First-principles data

Formula & Space group & System & Method & Lowest q = 0 optical phonon frequency ν$_{opt}$ (minus sign if imaginary) [cm^-1] \\
\hline
Rb$_2$SnO$_2$ & P2$_1$2$_1$2$_1$, orthorhombic & -1.5% equibiaxial strain in (001) & PET-OMat-S+D3(BJ) (machine-learned potential) & 40.63 \\
ScNbO4 & P21/c & - & MACE-MPA-0 (machine-learned potential) & -148.2 \\